Task: estimate the PBEsol result for rutile SnO₂ (under 6 GPa pressure).
Answer: electron effective mass 0.19 mₑ
Measurements on SnO2 (P42/mnm) at ambient pressure find an electron mass of 0.3 m_e (density-of-states).